Calculations on As substituting for Sn in SiSn in F-43m (1 in 16) with PBEsol yield a lattice parameter along the a axis of 5.983 Å, a mean dopant–neighbour distance over the 4 closest atoms of 2.486 Å and a volume change per atom of -0.715 %.